Calculated properties

Calculations on (C2H6)(S12) (R-3m, no. 166) with hybrid DFT (HSE06) yield a computed band gap of 3.27 eV.